DFT results

DFT-r2SCAN predicts that Y2Pd3CuGa4 in P-4m2 (remark: metallic, and in good metals electrons carry most of the heat) has a K/μ of 8.20, a speed of sound (longitudinal) of 4.08 km/s, a sound velocity v_T (shear mode) of 1.32 km/s, an average speed of sound of 1.50 km/s, a θ_Debye of 171 K and a minimum lattice contribution to the thermal conductivity of 0.54 W/(m K).
DFT-r2SCAN gives monoclinic Bi4ZnO9 in #13 a K/μ of 2.30, a speed of sound (longitudinal) of 4.00 km/s, a sound velocity v_T (shear mode) of 2.10 km/s, an average speed of sound of 2.35 km/s, a θ_Debye of 287 K and a minimum lattice contribution to the thermal conductivity of 0.77 W/(m K).